First-principles data

As replacing Ga near the interface between an Al2O3 overlayer and cation-terminated In0.5Ga0.5As(001), site in In0.5Ga0.5As, distance to interface 2 = 9.3 Å, lower (001) face terminated by cations, next to Al2O3 by r2SCAN meta-GGA (remark: one site in one model; shallow levels aren't counted) → stable charge across the gap of In0.5Ga0.5As 1 e